Calculations on FeIr7 (No. 225) with r²SCAN yield a largest atomic moment of 3.39 μB, a magnetisation of 0.00 T, a size of the spin polarisation at Fermi level of 0.00 % and a lead of parallel spins over the best other order of -100 meV per magnetic atom.
Calculations on Zn(IO3)2 (No. 4) with r2SCAN+U+rVV10 yield a volume of 14.2 Å³ per atom.
Calculations on LiSiB (No. 186) with HSE06 yield a calculated band gap of 1.31 eV.
With r²SCAN, we obtain for LiCo2Ni5 (No. 42) a bulk modulus of 182 GPa.